When zinc blende GaN in F-43m (uniaxial ε_[001] = +2.25%, ε⊥ = 0) is calculated with PBE, the mean NN distance is 1.985 angstrom, the min. Ga–1NN distance is 1.985 angstrom and the maximum distance from Ga to its first-shell neighbors is 1.985 angstrom.

We ran PBE+D3(BJ) on Ag2Ga2Se3Te in P3m1 (in the unit cell of In2Ga2Se3Te) and found that its mean NN distance is 2.565 angstrom and its ⟨dNN⟩ (Ag site, 4-fold coordination) is 2.606 angstrom.

When TiWO4 in Cmmm (in the unit cell of TiVO4) is calculated with PBE, the mean NN distance is 1.928 angstrom and the ⟨dNN⟩ (W site, 6-fold coordination) is 1.975 angstrom.

When KCuNbN2 in P-4m2 (in the unit cell of KCuVN2) is calculated with PBEsol, the mean NN distance is 2.158 angstrom and the ⟨dNN⟩ (Nb site, 4-fold coordination) is 2.026 angstrom.